{"compound": "Ru(0001) surface with a 1/4 ML p(2×2) oxygen adlayer in hcp hollow sites", "system": "C atom (bonded to 3 C and Ru; one of 2 alike) of intact adsorbed Ru(EtCp)2, surface concentration Γ = 0.99 nm⁻²", "method": "PBEsol ΔSCF on r2SCAN+rVV10 geometries", "remark": "not checked against measurements; the hole is probably overscreened in this small cell", "core-level C 1s binding-energy shift (relative to C bonded to 3 C and Ru in gaseous Ru(EtCp)2, after adding the adsorbate-free surface's work function) [eV]": 0.00}
{"compound": "the reaction CH3N(CH)CH2* → CH3NCH2* + CH* on Al-terminated RuAl(100)", "method": "harmonic transition-state theory on r2SCAN+rVV10//rev-vdW-DF2", "remark": "the same calculation in rev-vdW-DF2 missed its lab check on barriers", "log10(k_1/s⁻¹), forward step, T = 200 °C": 2.6, "log10(k_1/s⁻¹), forward step, T = 300 °C": 4.6, "log10(k_1/s⁻¹), forward step, T = 400 °C": 6.0, "common logarithm of the rate constant of the back reaction in s⁻¹ per site, at 300 °C and unit coverages": 7.3}
{"compound": "baddeleyite (ZrO2)", "system": "lanthanum-for-zirconium substitution (LaZr), charge +2, spin 3/2, about C1 symmetry, nucleus: O with 2 Zr at 2.06 to 2.24 Å, 1 O at 2.31 Å and 1 La at 2.37 Å, 6.0 Å from the atom with the most spin, mean of 2 alike", "method": "HSE06", "remark": "a lower, rearranged state exists", "l = 1 component of the spin population in the atom's PAW sphere [electrons]": 0.434}
{"compound": "Si0.5Ge0.5(100), with OH on each dimer's Si and H on its Ge, on alternate sides of the row", "system": "(dimethylamino)trimethylsilane adsorbed, 1.22 nm² cell", "method": "HSE06-D3(BJ)//r2SCAN+rVV10", "remark": "not checked against measurements; one random arrangement of the alloy", "adsorption energy of the intact molecule, negative when bound [eV]": -0.90}
{"compound": "gaseous MoEtCl3", "system": "name: trichloro(ethyl)molybdenum", "method": "ωB97X-D3(BJ)", "central atom–ligand distance d(Mo–C) [Å]": 2.056, "central atom–ligand distance d(Mo–Cl) [Å]": 2.241, "narrowest C–Mo–Cl angle [°]": 103, "largest carbon–molybdenum–chlorine bond angle [°]": 105, "smallest angle subtended at molybdenum by two bonded chlorine atoms [°]": 113, "maximum Cl-Mo-Cl angle [°]": 116}
{"compound": "gaseous Ag(PF3)", "system": "name: (trifluorophosphine)silver", "method": "ωB97X-D3(BJ)", "ZPE correction [eV]": 0.246, "min. harmonic vib. freq. [cm^-1]": 52, "highest harmonic frequency [cm^-1]": 883}
{"compound": "a Si dangling bond (backed by two C and one N) near the interface of nitrided SiO2 on 4H-SiC(11-20)", "system": "0.6 Å into the 4H-SiC from interface 1, total charge 0, reaction: Si• + HCl → Si-Cl + H", "method": "HSE06", "remark": "one path at one site in one model; the start is hardly a minimum; the reactants have a lower arrangement; not checked against measurements", "forward activation energy [eV]": 0.01}
{"compound": "hydroxylated m-HfO2(-111) surface (OH coverage: 2.3 nm⁻² terminal, 2.3 nm⁻² bridging)", "system": "band of the bend of CH bonded to two C (the 6th highest in wavenumber of 9 such; 3 modes per cell) at the reacting site after the step OH* + aniline → NHPh* + H2O, simulation cell of 1.3 nm²", "method": "r2SCAN+rVV10", "remark": "not checked against measurements; the product may have lower forms", "IR intensity per cell from the dynamic dipole normal to the surface [km/mol]": 2.6}